tetragonal Sc5PSe4 (space group I4/m, tetragonal), Cl_Se center, 1 in 12; r2SCAN; lattice parameter a 8.635 angstrom; lattice parameter c 5.404 angstrom; mean distance between the dopant and its 6 nearest neighbours 2.865 angstrom; ΔV/V (per-atom volumes) -0.080 %
rhombohedral ordered Hg0.25Zn0.75Se0.5Te0.5 (space group R3m, rhombohedral); r2SCAN; lattice parameter a 4.237 angstrom; lattice parameter c 42.02 angstrom
Mg2Cd3S4Te (space group I-4m2), Cu substituting for Mg, 10% Cu; r2SCAN; lattice parameter a 4.201 angstrom; lattice parameter c 29.15 angstrom; mean distance between the dopant and its 4 nearest neighbours 2.344 angstrom; ΔV/V (per-atom volumes) -0.923 %
Hf4N3 (space group R3m); PBEsol; lattice parameter a 3.165 angstrom; lattice parameter c 31.41 angstrom
triclinic Ni4Ta5P4 (space group P-1, triclinic); r2SCAN; lattice parameter a 3.502 angstrom; b lattice parameter 7.210 angstrom; lattice parameter c 7.210 angstrom
Hg4SSe2Te (space group Pmm2); r2SCAN; lattice parameter a 4.391 angstrom; b lattice parameter 8.792 angstrom; lattice parameter c 6.210 angstrom
Nb4Mo3Ru7 (space group P2/m), Ta substituting for Mo (8-fold site), 1 in 6; r2SCAN; lattice parameter a 6.851 angstrom; b lattice parameter 3.009 angstrom; lattice parameter c 10.74 angstrom; mean distance between the dopant and its 8 nearest neighbours 2.625 angstrom; ΔV/V (per-atom volumes) 0.414 %
triclinic PtSnTaS6 (space group P1, triclinic), Nb_Ta center, 1 in 4; r2SCAN+rVV10; lattice parameter a 3.544 angstrom; b lattice parameter 5.804 angstrom; lattice parameter c 9.344 angstrom
rutile VO2, Se_O center, 6.25% Se; r2SCAN; lattice parameter a 4.860 angstrom; lattice parameter c 2.863 angstrom; mean distance between the dopant and its 3 nearest neighbours 2.448 angstrom; ΔV/V (per-atom volumes) 13.93 %
orthorhombic ordered LaPt2Sn0.5Si1.5 (space group C222, orthorhombic); r2SCAN; lattice parameter a 6.155 angstrom; b lattice parameter 6.194 angstrom; lattice parameter c 10.15 angstrom
MgTi4SnC2 (space group P-6m2), Sb substituting for Sn, 1 in 4; r2SCAN; lattice parameter a 3.142 angstrom; lattice parameter c 14.24 angstrom; mean distance between the dopant and its 12 nearest neighbours 3.041 angstrom; ΔV/V (per-atom volumes) 0.048 %
rhombohedral Al2ZnPd4La (space group R-3m, rhombohedral), In_Zn center, 1 in 4; r2SCAN; lattice parameter a 4.293 angstrom; lattice parameter c 26.86 angstrom; mean distance between the dopant and its 8 nearest neighbours 2.676 angstrom; ΔV/V (per-atom volumes) 1.636 %